Simulation summary

In2Te3 [Cc]; r²SCAN+rVV10; elastic modulus c46: 0.1 GPa